r²SCAN+rVV10 gives monoclinic AsBiO3 [P2_1/m, No. 11] a ΔE_f of -1.36 eV atom⁻¹.